First-principles data

formula & space group & system & theory & remark & maximum zone-center phonon frequency (no LO-TO splitting) [cm-1] \\
\hline
AlB2-type HfB2 & - & - & LDA & without LO-TO splitting & 833 \\
Sc-Pd-Al compound Sc3Pd2Al4 & #174 & - & PBEsol & without LO-TO splitting & 331 \\
K2CP2 & #12 & - & PBEsol & without LO-TO splitting & 1290 \\
GaBPAs & #160 & -1.2% (0001) biaxial strain & PBEsol & without LO-TO splitting & 717 \\
Mo6Al2C (molybdenum aluminum carbide) & #139 & - & SevenNet-0 (machine-learned potential) & without LO-TO splitting & 660 \\
C9H6FeO8 & #2 & at 0.5 GPa & r2SCAN+D3(BJ) & without LO-TO splitting & 3196 \\
Pd2Si (palladium silicide) & #225 & - & PET-OMat-S (machine-learned potential) & without LO-TO splitting & 307 \\
BaSi4O9 & #5 & - & MACE-MPA-0 (machine-learned potential) & without LO-TO splitting & 989 \\